crystal, functional, remark, log10(kd/s⁻¹) for desorption at 200 °C, log10(kd/s⁻¹) for desorption at 300 °C, log10(kd/s⁻¹) for desorption at 400 °C
HCOOH_ads on ruthenium (101̄5), detailed balance with unit sticking on r2SCAN+rVV10//rev-vdW-DF2, "the same calculation in rev-vdW-DF2 missed its lab check on binding energies; some starts fell apart, so it may be short-lived", 0.6, 3.4, 5.4
adsorbate cyclo[C(CH₂CH₃)(SiH₃)CHCHCHCH] on a CoSi₂(110) slab with Co and Si both in the terminating layer, detailed balance with unit sticking on r2SCAN+rVV10//rev-vdW-DF2, the same calculation in rev-vdW-DF2 missed its lab check on binding energies, -1.8, 1.8, 4.3
adsorbate cyclo[CH(SiH₃)CHCHCHCH] on a NiSi(111) slab with Ni and Si both in the terminating layer, detailed balance with unit sticking on rev-vdW-DF2, this method missed its lab check on binding energies, 0.4, 3.7, 6.0
CH₃NH₂ adsorbed on the nitrogen-terminated (101̄1) face of epsilon-phase TaN, detailed balance with unit sticking on optB88-vdW//rev-vdW-DF2, the same calculation in rev-vdW-DF2 missed its lab check on binding energies, -3.1, 0.3, 2.6
CH₃NCH₂ on Al-terminated Al₃Ta(110), detailed balance with unit sticking on RPBE//rev-vdW-DF2, the same calculation in rev-vdW-DF2 missed its lab check on binding energies, 11.6, 12.7, 13.4
adsorbed SiF₃CH₃ on the Ru/Si-terminated (110) surface of CsCl-type RuSi, detailed balance with unit sticking on optB88-vdW//rev-vdW-DF2, the same calculation in rev-vdW-DF2 missed its lab check on binding energies, 12.0, 12.5, 12.8
NbH3Cp2 adsorbed on Si-terminated NbSi2(10-12), detailed balance with unit sticking on r2SCAN+rVV10//rev-vdW-DF2, the same calculation in rev-vdW-DF2 missed its lab check on binding energies, 0.6, 3.5, 5.6
SiCl3N(CH3)2 adsorbed on Si-terminated NiSi2(111), detailed balance with unit sticking on rev-vdW-DF2, this method missed its lab check on binding energies, 11.6, 12.6, 13.2